First-principles data

- YbCu2Ge2 [I4/mmm]: r2SCAN+U total-energy difference between valence configurations (trivalent minus divalent) 0.24 eV per ion, divalent-to-trivalent volume collapse 4.3 %